Calculated properties

1. α-quartz SiO2(0001) with 9.7 geminal silanols per nm², etch step (*O)Si(OH)3 + H2O(g) → *OH + Si(OH)4(g) (H2O breaking the last Si-O back bond; once the site has reacted with 1 H2O), 1.44 nm² cell: HSE06-D3(BJ)//r²SCAN+rVV10 with a ωB97M-V cluster correction (remark: not checked against measurements; a better way to the gas may need less) desorption energy E<sub>des</sub> of the volatile product 1.44 eV